{"compound": "cubic In2O3", "system": "Ga-F pair (Ga_In–F_i), charge 0, spin 1/2, on the In site with 6 O at a mean 2.18 Å, about C1 symmetry, nucleus: In with 6 O at 2.12 to 2.32 Å, 2.32 Å from the atom with the most spin", "method": "HSE06", "quadrupolar coupling constant CQ of ¹¹⁵In [MHz]": -138, "EFG asymmetry parameter η": 0.80, "site spin magnetisation (Voronoi-cell integration) [electrons]": -0.004, "integrated s spin density inside the atomic PAW sphere [electrons]": -0.002, "l = 1 component of the spin population in the atom's PAW sphere [electrons]": -0.003}